Ca2SeS2 (space group C2/m, no. 12) was studied in r2SCAN (remark: without LO-TO splitting), where its highest optical phonon frequency at Γ equals 270 1/cm.